formula, space group, case, functional, calculated band gap [eV]
Pd2CuSn, "P-6m2, no. 187", on the lattice of Au2CuSn, r2SCAN meta-GGA, 0.00